Computed values

clean (110) surface of NiAl, surface Ni atom (bonded to 6 Al and 4 Ni, and to C of the adsorbate; 0.1 Å below the adsorbate-free surface's top heavy atom; one of 2 alike) beside intact adsorbed CH3, surface coverage 1.08 nm⁻²
functional: r2SCAN on r2SCAN+rVV10 geometries
ground-state QTAIM charge of Ni: -1.29 e
Bader charge of Ni with the core hole (hole charge included): -0.53 e

bare NiSi(010), in the setting Pnma, whose b is the shortest axis, surface Ni atom (bonded to 4 Si, and to Cl of the adsorbate; 0.2 Å above the adsorbate-free surface's top heavy atom; one of 2 alike) beside intact adsorbed SOCl2, coverage 0.89 per nm²
functional: r2SCAN on r2SCAN+rVV10 geometries
remark: the thin slab distorts; the surface is metastable, as it has a lower form; at best metastable, as a reacted form is lower
ground-state QTAIM charge of Ni: -0.33 e
Bader charge of Ni with the core hole (hole charge included): 0.02 e